Within HSE, Ba3CoON2 (space group P4/mmm) is found to have a calculated band gap E_g of 1.86 eV.